Simulation summary

Within mBJ, t-O$_{2}$Zr (under uniaxial strain of +3% in the [110] direction) is found to have an electron effective mass of 0.96 electron masses.